First-principles data

[DFT-r2SCAN] ZrNi₄Sn (space group #216): calculated band gap E_g = 0.00 eV
[DFT-PBEsol] Ta3VS10 (space group Cm): density of electronic states g(E) within roughly 0.4 eV on either side of the Fermi level = 0.394 states/eV per atom
[SCAN] LaMoGe₃ (space group #194): density of electronic states g(E) within roughly 0.2 eV on either side of the Fermi level = 0.330 states/eV per atom
[rigid-ion Morse (force field)] TiSiO₄ (space group #186), biaxially strained by +0.5% in the (0001) plane: atomic volume = 20.1 Å³ per atom
[PET-MAD-S 1.6 (machine-learned potential)] CsY₂CAs (space group #99), biaxially strained by +1% in the (001) plane: E_strain = 2.195 meV/atom, average in-plane stress (tensile positive) = 0.998 GPa
[PBE+D3(BJ)] MgSnO₃ (space group #99) (remark: doubtful): harmonic average of the effective mass of holes over crystal directions = 2.442 mₑ
[SevenNet-0 (machine-learned potential)] Hf₃SiO₈ (space group #71), +0.8% [010] uniaxial strain: E_strain = 0.868 meV/atom, applied uniaxial stress (σ > 0 for tension) = 3.001 GPa
[DFT-PBE] In₈Te₄Se₃S, two-dimensional crystal, under an in-plane biaxial strain of +3% (remark: doubtful): EA = 4.53 eV